First-principles data

| Formula | Space group | System | Functional | Overall reaction energy per atom removed [eV] |
|---|---|---|---|---|
| bulk GaF3 | R-3c | etch reaction GaF3(s) + 2 CO(g) → GaF3(CO)2(g) | r²SCAN+rVV10 | 1.92 |